Relaxed structures from a DFT study of these cases:
- the etch step (*Si)2SiBr2 + Br2(g) → (*Si)SiBr3 + *SiBr (Br2 breaking the Si-Si back bond; once the site has reacted with 1 HBr) on Si(111), with one H on each top Si atom
- the etch step Br2(g) → Br (on a further H) + Br (on a further Si), with the surface's Si-Si and Si-H parted, which frees HBr, with the surface's Si-H formed (the first reaction of Br2 near the Si-Si back bond of (*Si)2SiBr2; once the site has reacted with 1 HBr) on Si(111), with one H on each top Si atom

They can include metastable forms and reference structures, such as a clean host or a free molecule. Learned potentials proposed many of the starting structures, and made any amorphous part.

A slab (Br4H18Si54), relaxed in r2SCAN+rVV10 with the first 27 atoms held:
76
Lattice="11.531 0 0 -5.7655 9.9861 0 0 0 27.5" pbc="T T F"
H 1.922 1.11 6
H 5.765 1.11 6
H 9.609 1.11 6
H 0 4.438 6
H 3.844 4.438 6
H 7.687 4.438 6
H -1.922 7.767 6
H 1.922 7.767 6
H 5.766 7.767 6
Si 1.922 1.11 7.496
Si 5.765 1.11 7.496
Si 9.609 1.11 7.496
Si 0 4.438 7.496
Si 3.844 4.438 7.496
Si 7.687 4.438 7.496
Si -1.922 7.767 7.496
Si 1.922 7.767 7.496
Si 5.766 7.767 7.496
Si 0 0 8.28
Si 3.844 0 8.28
Si 7.687 0 8.28
Si -1.922 3.329 8.28
Si 1.922 3.329 8.28
Si 5.766 3.329 8.28
Si -3.844 6.657 8.28
Si 0 6.657 8.28
Si 3.844 6.657 8.28
Si 3.857 0.04 10.648
Si 11.514 0 10.624
Si 5.754 3.332 10.639
Si 9.604 3.32 10.619
Si 0.042 6.649 10.647
Si 3.843 6.648 10.639
Si -3.806 6.68 10.572
Si 1.914 9.98 10.628
Si 1.919 3.321 10.658
Si -1.912 5.552 11.344
Si 5.82 5.577 11.324
Si -3.838 8.884 11.343
Si -0.014 2.215 11.427
Si 7.678 2.215 11.403
Si -0.004 8.872 11.428
Si 3.832 8.867 11.419
Si 3.833 2.257 11.535
Si 1.955 5.515 11.521
Si 5.849 5.591 13.643
Si 7.654 2.198 13.745
Si -1.995 5.559 13.657
Si -3.881 8.813 13.656
Si -0.048 2.198 13.779
H 4.557 4.831 13.83
Si -0.027 8.858 13.781
Si 3.803 8.851 13.772
Si 1.83 5.517 13.931
Si 3.774 2.135 13.955
Si 1.817 0.969 14.524
Si 9.563 1.085 14.531
Si -0.168 4.434 14.516
Si 7.678 4.418 14.483
Si -1.971 7.747 14.493
Si 5.744 7.759 14.491
Si 5.774 1.077 14.589
Si 1.887 7.766 14.6
Si 3.285 4.11 15.202
H 1.714 0.721 15.983
H 9.556 1.094 16.026
H -0.405 4.513 15.983
H 7.755 4.477 15.97
H -2.023 7.716 15.986
H 5.848 7.796 15.976
H 5.926 1.043 16.068
H 1.895 7.841 16.091
Br 4.783 4.977 16.65
Br 1.925 3.374 16.962
Br 3.755 1.278 18.026
Br -0.569 9.539 18.682
